First-principles data

Task: estimate the PBEsol result for ordered AlAs₀.₂Sb₀.₈ [R3m, rhombohedral] (under an applied pressure of 6 GPa).
Answer: atomic volume 25.5 Å3/atom

Q: What does PET-OMat-S (machine-learned potential) give for cobalt palladium silicide (CoPdSi) [F-43m, cubic]?
A: The atomic volume is 13.9 Å3/atom.

Task: estimate the r2SCAN result for the Cd-Au-Al compound CdAu₅Al [P4/mmm, tetragonal].
Answer: ρ_ph(300 K) in the ab plane 9.586 uOhm cm, ρ_ph(300 K) along c 8.352 uOhm cm, electron-phonon coupling constant λ 0.448 and electron MFP at 300 K 11.77 nm

Task: estimate the SOGGA result for zinc blende BP [F-43m, cubic] (-3.6% biaxial strain parallel to (111)).
Answer: elastic strain energy 46.48 meV/atom and avg. in-plane stress (+ = tension) -19.10 GPa

Q: What does r²SCAN+D3(BJ)-ATM give for TlCdInI₂Br₄ [C2, monoclinic]?
A: The atomic volume is 36.3 Å3/atom.

Q: What does PBEsol give for sodium copper carbide (NaCuC₂) [P4/mmm, tetragonal] (uniaxial [100] strain of +1%, laterally clamped)?
A: The lowest ω_opt(Γ) (< 0 if imaginary) is 92.89 1/cm.

Q: What does PBEsol give for tin oxide (Sn₂O₃) [P2₁/c, monoclinic] (cell parameters taken from Pb₂O₃)?
A: The calculated band gap is 1.08 eV.

Q: What does HSE06 give for Pb5SnTe6 [C2/m] (+0.75% biaxial strain in the (100) plane)?
A: The calculated E_g^dir is 0.890 eV.

Task: estimate the LDA result for potassium indium selenide (KInSe) [Cmcm, orthorhombic] (remark: without LO-TO splitting).
Answer: highest phonon wavenumber at q = 0 (without LO–TO splitting) 201 1/cm

Task: estimate the r²SCAN+D4 result for HgBe4S5 [I-4m2] (-3% uniaxial strain along [110]).
Answer: mean electronic dielectric constant ε_∞ 5.705 and n_∞ (orientational average) 2.388

Q: What does MACE-MPA-0 (machine-learned potential) give for manganese tungsten silicide (Mn₃W₃Si₂) [R32, rhombohedral]?
A: The atomic volume is 13.1 Å3/atom.

Q: What does MACE-MPA-0 (machine-learned potential) give for ruthenium germanide (RuGe) [P6/mmm, hexagonal] (cell parameters taken from FeGe) (remark: without LO-TO splitting)?
A: The highest phonon wavenumber at q = 0 (without LO–TO splitting) is 429 1/cm.

Task: estimate the HSE06 result for NbRuCuAl [F-43m].
Answer: calculated band gap 0.00 eV

Q: What does r2SCAN give for yttrium nickel mercury germanide (YNiHgGe₂) [I-4m2, tetragonal] (+1.5% biaxial strain parallel to (001))?
A: The N(E) within ~0.2 eV of E_F is 0.259 states/eV per atom, the elastic strain energy is 3.507 meV/atom and the avg. in-plane stress (+ = tension) is 1.847 GPa.

Q: What does LDA give for NbPtS₂Se₂ [P-3m1, trigonal]?
A: The N(E) within ~0.2 eV of E_F is 0.510 states/eV per atom.

Task: estimate the N12 result for the Nb-W-Mo compound Nb₂W₃Mo₄ [P-3m1, trigonal].
Answer: N(E) within ~0.2 eV of E_F 0.477 states/eV per atom

Task: estimate the PBEsol result for CaCdNH [P6₃mc, hexagonal] (remark: without LO-TO splitting).
Answer: highest phonon wavenumber at q = 0 (without LO–TO splitting) 1422 1/cm

Task: estimate the OFR2 result for the Li-Lu-Ni-Sn compound LiLuNiSn [F-43m, cubic] ((001) plane strained biaxially by +2%, remaining dimensions unchanged).
Answer: elastic strain energy 8.760 meV/atom and avg. in-plane stress (+ = tension) 4.272 GPa

Q: What does rVV10 give for the Fe-Pd compound Fe₄Pd₅ [I4/mmm, tetragonal]?
A: The magnetization M is 1.42 Bohr magnetons per atom.

Task: estimate the r2SCAN result for ordered PbSi₀.₂₅Ge₀.₇₅ [P3m1, trigonal].
Answer: lattice parameter along the a axis 4.445 Å, c lattice constant 14.65 Å, density 7.119 g/cm^3, nearest-neighbor distance averaged over all atoms 2.654 Å, d_min(Ge–first shell) 2.422 Å and d_max from Ge to its first coordination shell 2.766 Å

Task: estimate the HSEsol result for ordered In₀.₅Al₀.₅Te [C2/m, monoclinic].
Answer: atomic volume 27.6 Å3/atom

Q: What does PBEsol give for ordered Cd₀.₅Mg₀.₅S₀.₂₅Te₀.₅Se₀.₂₅ [Amm2, orthorhombic]?
A: The m_e* is 0.14 m_e.

Q: What does PBEsol give for yttrium arsenide (Y₃As₂) [R-3m, rhombohedral]?
A: The atomic volume is 26.9 Å3/atom.

Task: estimate the MACE-MPA-0 (machine-learned potential) result for ordered CuIn₀.₅Ga₀.₅S₂ [I-4, tetragonal].
Answer: formation enthalpy -0.54 eV atom⁻¹

Q: What does HSE06 give for scandium aluminum gallium nitride (ScAl₃Ga₂N₆) [P3m1, trigonal] (remark: without LO-TO splitting)?
A: The highest phonon wavenumber at q = 0 (without LO–TO splitting) is 839 1/cm.

Task: estimate the r2SCAN result for InGaNSb [Pmn2₁, orthorhombic].
Answer: atomic volume 19.5 Å3/atom

Q: What does r²SCAN+SOC give for Pb₂SnSe₂Te [P-3m1, trigonal] (+3% biaxial strain parallel to (10-10))?
A: The atomic volume is 31.3 Å3/atom.

Task: estimate the rev-vdW-DF2 result for YZrIn2 [Fm-3m].
Answer: atomic volume 23.9 Å3/atom

Q: What does PBEsol on HSE06 bands with spin–orbit coupling give for ZnSiN2 [I-42d] (-1% biaxial strain in the (001) plane)?
A: The electron mobility (directional average, 300 K) is 422.6 cm²/(V s), the average electron mobility in the strained plane at 300 K is 479.7 cm²/(V s), the 300 K electron mobility, perpendicular to the plane of strain is 308.4 cm²/(V s), the orientation-averaged mobility of holes at 300 K is 40.48 cm²/(V s), the in-plane averaged hole mobility μ_h (strained plane, T = 300 K) is 41.04 cm²/(V s) and the p-type carrier mobility at 300 K, perpendicular to the plane of applied strain is 39.37 cm²/(V s).

Task: estimate the r²SCAN+D3(BJ) result for the Pd-Mg-Cu compound Pd₃MgCu₂ [P-3m1, trigonal] (cell parameters taken from Pd₃AgCu₂).
Answer: calculated band gap 0.00 eV

Q: What does QSGW give for sodium lithium hafnium fluoride (NaLiHfF₆) [P312, trigonal]?
A: The calculated band gap is 13.56 eV.

Task: estimate the WC result for the Sr-Li-Zn compound SrLiZn [P4/nmm, tetragonal] (cell parameters taken from SrMgZn).
Answer: N(E) within ~0.2 eV of E_F 0.827 states/eV per atom